When the recoil ejection of TiF from the surface of clean TiN(100) surface after addition of 16.8 F/nm² (center-of-mass impulse on TiF along the outward normal, with its Ti atom 1.80 Å below the highest atom and 5 Ti-N bonds to the substrate, cell area 0.71 nm², T = 0 K) is calculated with r2SCAN meta-GGA (remark: not checked against measurements), the single-point removal energy of neutral TiF with no geometry optimization is 8.56 eV.
We ran GGA-PBEsol on the band of the antisymmetric deformation of CH3 bonded to O (6 modes per cell) at the reacting site after the step Hf-O-H* + Ti(OMe)4 → Hf-O-Ti(OMe)3* + MeOH (earlier: HfCl4 binds at O-H and loses Cl as HCl, then H2O replaces the grafted group's Cl with OH, releasing HCl (three times)) on hydroxylated α-cristobalite SiO2(101) (single silanols, 4.9 OH/nm²) (1.6 nm² per periodic cell) (remark: not checked against measurements; the product may have lower forms; rough, from few k-points) and found that its total in-plane IR intensity per cell (both components added) is 34 km/mol.